DFT results

- Si(100)-(2×1) slab with one OH at the same end of every dimer in a row and one H at the opposite end, F atom (in a molecule with no bond to the surface; bonded to Cl) of intact adsorbed ClF3, surface coverage 0.85 nm⁻²: r2SCAN+rVV10 (remark: the surface is metastable, as it has a lower form; at best metastable, as a reacted form is lower) bonded F–Cl distance 1.66 Å, height along the surface normal, measured from the adsorbate-free slab's topmost heavy atom 3.2 Å